Calculated properties

r2SCAN run on C (Fd-3m), in compression along [100], other stresses relaxed (remark: on a k-mesh that may miss the band edges) finished: calculated Eg under 10% compression = 1.26 eV, calculated Eg under 12% compression = 0.57 eV, calculated Eg under 14% compression = 0.00 eV, calculated Eg under 16% compression = 0.00 eV, calculated Eg under 18% compression = 0.00 eV, calculated Eg under 20% compression = 0.00 eV
optB88-vdW//rev-vdW-DF2 run on reaction Cu(hfac)(vtms)* → Cu(hfac)* + vtms* on Al-terminated θ-CuAl2(001) precovered with 5.5 CH3 per nm², 1.83 nm² cell, hfac: hexafluoroacetylacetonate, vtms: vinyltrimethylsilane, SiC5H12 (remark: the same calculation in rev-vdW-DF2 missed its lab check on clean surfaces' barriers; the saddle has no imaginary mode on a rigid slab; the surface itself rearranges; the layer rearranges into a higher form than its reference, and a lower one may exist; further bonds break past the saddle) finished: transition-state energy referenced to the vapor-phase reactant = -1.44 eV
PBEsol ΔSCF on r2SCAN+rVV10 geometries run on Si(100)-(2×1), with one H on each dimer atom, C atom (in C13H17HfO; bonded to 3 H and O) of the adsorbed product of the step Si-H* + Hf(MeCp)2Me(OMe) → Si-Hf(MeCp)2(OMe)* + CH4, coverage 0.85 per nm² (remark: not checked against measurements; the product may have lower forms) finished: core-level C 1s binding-energy shift (relative to C bonded to 3 H and O in gaseous Hf(MeCp)2Me(OMe)) = -0.42 eV
RPBE run on fcc Ir Σ7 (321)[-111] symmetrical tilt boundary containing Ti, A = 0.83 nm² per solute (remark: only its sign in r2SCAN was checked against measurements) finished: Rice-Wang strengthening energy per solute atom (positive = strengthening, negative = embrittling), solute in its most stable site on either fracture surface = -0.30 eV
RPBE//rev-vdW-DF2 run on BHCl₂ on Mo(110) (remark: the same calculation in rev-vdW-DF2 missed its lab check) finished: adsorbate binding energy (negative = attractive) = -1.43 eV, ΔE_form with HCl, BH₃ and H₂ gases as the energy reference = -3.05 eV
rev-vdW-DF2 run on COOH(a) → CO₂(a) + H(a) on the Si-terminated (111) face of TiSi₂, Strukturbericht C54 (remark: this method missed its lab check) finished: activation energy from the adsorbed reactant = 0.83 eV
PBEsol ΔSCF on r2SCAN+rVV10 geometries run on surface-hydroxylated m-HfO₂(-111) (2.3 OH_t and 2.3 OH_br per nm²), C atom (in C13H17Hf; bonded to 3 H and C; one of 2 alike) of the adsorbed product of the step O-H* + Hf(MeCp)2Me(OMe) → O-Hf(MeCp)2Me* + MeOH, adsorption density 0.76 nm⁻² (remark: not checked against measurements; the product may have lower forms) finished: core-level C 1s binding-energy shift (relative to C bonded to 3 H and C in gaseous Hf(MeCp)2Me(OMe)) = -0.74 eV
harmonic transition-state theory on rev-vdW-DF2 run on the reaction cyclo[C(CH2CH3)CH2CH2CH2CH2]* → cyclo[C(CH2CH3)CH2CH2CH2CH]* + H* on Ni/Si-terminated NiSi(010) (axes b < a < c) (remark: this method missed its lab check on barriers) finished: log10 of the forward rate coefficient in s⁻¹ at 200 °C = 2.6, log10 of the forward rate coefficient in s⁻¹ at 300 °C = 4.4, log10 of the forward rate coefficient in s⁻¹ at 400 °C = 5.7, log10(k_rev/s⁻¹) at 300 °C, per site at unit coverages = -1.2
HSE06 run on (001) silicon with HfO₂ over an interlayer of SiO₂, O atom (bonded to 2 Si at 1.64 to 1.66 Å with an angle of 140°; 5.8 Å from the defect's centre; 1.0 Å into the amorphous SiO2 from the Si/SiO2 interface at the channel's upper face) at interstitial H (charge +1; 0.9 Å into the Si from the Si/SiO2 interface at the channel's upper face) in a stack (remark: one small model of the interface) finished: net charge on O from ground-state IAO population analysis = -0.89 e
PBE0-D3(BJ) run on gaseous LaCl2(OiPr) finished: La-Cl bond length (central atom to ligand) = 2.614 Å, La-O bond length (central atom to ligand) = 2.072 Å, IAO atomic charge at the La centre = 1.21 e, net Bader charge on the La center = 2.12 e
r2SCAN + spin-orbit coupling run on orthorhombic Nb₅B₆ (#65), geometry optimized at the r²SCAN level, axis convention a < c < b finished: ballistic conductance per unit area across the (111) plane = 0.581 ×10¹⁵ S/m²
ωB97M-V/SMD//B3LYP-D4 with no outer waters run on the aqueous conversion of [Bi(C6H5N3)(H2O)8]³⁺ (tricapped trigonal prismatic, singlet, ligand bound by 1 ring N, protonated at ring N) to [Bi(C6H5N3)(H2O)7]³⁺ (square antiprismatic, singlet, ligand bound by 1 ring N, protonated at ring N), balanced by liquid water; ligand, in any protonation state: benzotriazole (remark: not checked against measurements) finished: standard ΔG at 25 °C = -3.1 kJ mol⁻¹